Calculated properties

r2SCAN predicts that WCuO₃ (No. 221) (fixed LiWO₃ cell) has a density of states N(E) averaged over approximately E_F ± 0.2 eV of 0.225 states/eV per atom.